DFT results

Calculations on Mo3Al [Pm-3n] with r2SCAN (remark: not checked against measurements) yield an area-normalized bulk ballistic conductance G_bal/A along [001] at 300 K of 0.575 ×10¹⁵ S/m². Calculations on Co [No. 225] with RPBE on rescaled PBEsol geometries (remark: not checked against measurements) yield an area-normalized bulk ballistic conductance G_bal/A along [111] at 300 K of 1.56 ×10¹⁵ S/m².